Simulation summary

DFT-r2SCAN run on magnesium hafnium oxide (MgHfO3) (space group R-3), neutral Mg-on-Hf antisite defect, 70-atom cell finished: total magnetic moment per cell = 2 Bohr magnetons, maximum site-projected spin moment = 0.384 Bohr magnetons
DFT-r2SCAN run on K2LiCrF6 (space group Fm-3m), Pt substituting for Cr, 1 in 4 (remark: doubtful: two programs disagree under PBEsol) finished: total magnetic moment per cell = 10 Bohr magnetons
HISS run on Ti2Cr2CN3 (space group R-3m), neutral missing Cr atom, 32-atom cell finished: total magnetic moment per cell = 15.23 Bohr magnetons, maximum site-projected spin moment = 2.602 Bohr magnetons
SCAN run on Li4OsH6 (space group R-3c), Re substituting for Os, 1 in 4 finished: total magnetic moment per cell = 1 Bohr magnetons, maximum site-projected spin moment = 0.759 Bohr magnetons
SCAN+rVV10 run on α-Zn3V2O8, Ag substitutional on vanadium, 1 in 4 finished: total magnetic moment per cell = 4 Bohr magnetons, maximum site-projected spin moment = 0.729 Bohr magnetons
r²SCAN+D3(BJ)-ATM run on Cd3HgS3Te (space group Pmm2), P substitutional on S (site 2 of 3), 1 in 12 (remark: doubtful: the k-mesh, or the interpolation on it, may be too coarse) finished: total magnetic moment per cell = 0.333 Bohr magnetons, maximum site-projected spin moment = 0.063 Bohr magnetons
PBEsol+SOC run on tantalum oxide (Ta2O5) (space group Pmmn), As substitutional on O (site 1 of 3), 10% As (remark: doubtful: the moment doesn't fit the electron count, so bands are partly filled on this k-mesh) finished: total magnetic moment per cell = 0.710 Bohr magnetons, maximum site-projected spin moment = 0.247 Bohr magnetons, maximum absolute local orbital moment = 0.002 Bohr magnetons
DFT (LDA) run on Ga8TeSe7 (space group P1), Cl substituting for Se (site 3 of 7), 1 in 14 (remark: doubtful: the moment doesn't fit the electron count, so bands are partly filled on this k-mesh) finished: total magnetic moment per cell = 0.548 Bohr magnetons, maximum site-projected spin moment = 0.061 Bohr magnetons
r²SCAN+rVV10 run on O1-NiO2 (space group P-3m1), Br substitutional on O, 16.7% Br finished: total magnetic moment per cell = 1 Bohr magnetons, maximum site-projected spin moment = 0.355 Bohr magnetons
BLYP+U run on LiLa2FeO6 (space group R-3), Pt substituting for Li, 1 in 4 (remark: not the ground state) finished: total magnetic moment per cell = 15 Bohr magnetons, maximum site-projected spin moment = 3.643 Bohr magnetons
DFT-HSE06 run on gadolinium bismuth oxide (Gd2BiO2) (space group I4/mmm), Ta substitutional on Gd, 25% Ta finished: total magnetic moment per cell = 22.11 Bohr magnetons, maximum site-projected spin moment = 6.977 Bohr magnetons
DFT-r2SCAN run on potassium iron oxide (K3FeO2) (space group P41212), N substitutional on O, 1 in 8 finished: total magnetic moment per cell = 13 Bohr magnetons, maximum site-projected spin moment = 2.872 Bohr magnetons
DFT-r2SCAN run on K2NaInP2 (space group C2/c), neutral P interstitial, 24-atom cell (remark: doubtful) finished: total magnetic moment per cell = 0.998 Bohr magnetons
DFT (LDA) run on wurtzite MgTe (space group P63mc), Hf substitutional on Mg, 1 in 18 (remark: doubtful: the moment doesn't fit the electron count, so bands are partly filled on this k-mesh) finished: total magnetic moment per cell = 1.746 Bohr magnetons, maximum site-projected spin moment = 0.915 Bohr magnetons
DFT-PBEsol run on Co7Ge3Si (space group P3m1), Cu substitutional on Co (next to 6 Co, 2 Ge and 3 Si), 1 in 21 (remark: doubtful) finished: total magnetic moment per cell = 7.619 Bohr magnetons
TM run on SiO2 (space group Cmc21), N substitutional on O (site 2 of 5), 1 in 16 finished: total magnetic moment per cell = 1 Bohr magnetons, maximum site-projected spin moment = 0.553 Bohr magnetons
DFT-r2SCAN run on antifluorite Mg2Ge (space group Fm-3m), Nb substituting for Mg, 1 in 32 (remark: doubtful: the moment doesn't fit the electron count, so bands are partly filled on this k-mesh) finished: total magnetic moment per cell = 2.778 Bohr magnetons, maximum site-projected spin moment = 1.414 Bohr magnetons
DFT-r2SCAN run on SiAsS, neutral missing As atom in a sheet, 36-atom cell finished: total magnetic moment per cell = 1 Bohr magnetons, maximum site-projected spin moment = 0.085 Bohr magnetons
HISS run on MgScTiS4 (space group Imma), neutral Sc-on-Mg antisite, 28-atom cell finished: total magnetic moment per cell = 5 Bohr magnetons, maximum site-projected spin moment = 1.207 Bohr magnetons
DFT-PBEsol run on C40 CrSi2, Sc substitutional on Cr, 1 in 9 (remark: doubtful: the moment doesn't fit the electron count, so bands are partly filled on this k-mesh) finished: total magnetic moment per cell = 0.839 Bohr magnetons, maximum site-projected spin moment = 0.166 Bohr magnetons
SOGGA run on VPd3 (space group Pm-3m), Rh substituting for V, 1 in 8 (remark: doubtful) finished: total magnetic moment per cell = 7.556 Bohr magnetons
DFT-r2SCAN run on gadolinium aluminum oxide (GdAlO3) (space group R-3c), neutral Gd-on-Al antisite defect, 40-atom cell finished: total magnetic moment per cell = 63 Bohr magnetons, maximum site-projected spin moment = 6.757 Bohr magnetons
r²SCAN+D3(BJ) run on InPS2Se2 (space group P1), Bi substitutional on S (site 1 of 2), 1 in 12 finished: total magnetic moment per cell = 1 Bohr magnetons, maximum site-projected spin moment = 0.310 Bohr magnetons
r²SCAN+rVV10 run on lanthanum molybdenum oxide (La2MoO6) (space group P21/c), vanadium substitutional on Mo, 1 in 4 finished: total magnetic moment per cell = 1 Bohr magnetons, maximum site-projected spin moment = 0.282 Bohr magnetons
WC run on NaPdPS4 (space group Fmmm), neutral P-on-S antisite defect, 28-atom cell finished: total magnetic moment per cell = 1 Bohr magnetons, maximum site-projected spin moment = 0.522 Bohr magnetons
BEEF-vdW run on Zn6Se5Te (space group P3m1), Cl substitutional on Se (site 1 of 5), 20% Cl (remark: doubtful) finished: total magnetic moment per cell = 0.265 Bohr magnetons, maximum site-projected spin moment = 0.079 Bohr magnetons
mTASK run on h-WO3 (space group P63/mcm), neutral missing O atom (next to 1 W), 24-atom cell (remark: doubtful: the moment doesn't fit the electron count, so bands are partly filled on this k-mesh) finished: total magnetic moment per cell = 0.514 Bohr magnetons, maximum site-projected spin moment = 0.154 Bohr magnetons
vdW-DF-C09 run on tantalum vanadium oxide (Ta2VO6) (space group C2/m), neutral missing vanadium atom, 36-atom cell finished: total magnetic moment per cell = 7 Bohr magnetons, maximum site-projected spin moment = 2.583 Bohr magnetons
DFT-r2SCAN run on sodium magnesium iridium hydride (NaMgIrH6) (space group F-43m), Au substitutional on Mg, 1 in 4 finished: total magnetic moment per cell = 1 Bohr magnetons, maximum site-projected spin moment = 0.290 Bohr magnetons
DFT-r2SCAN run on scandium manganese aluminum sulfide (ScMnAlS4) (space group Imma), neutral missing Sc atom, 28-atom cell (remark: doubtful) finished: total magnetic moment per cell = 0.008 Bohr magnetons, maximum site-projected spin moment = 4.069 Bohr magnetons
SOGGA11 run on MoO3-II (space group P21/m), In substitutional on Mo, 1 in 8 finished: total magnetic moment per cell = 3 Bohr magnetons, maximum site-projected spin moment = 1.287 Bohr magnetons
DFT-r2SCAN run on ε-VPO5 (space group Cc), Ge substitutional on P, 1 in 4 finished: total magnetic moment per cell = 1 Bohr magnetons, maximum site-projected spin moment = 0.288 Bohr magnetons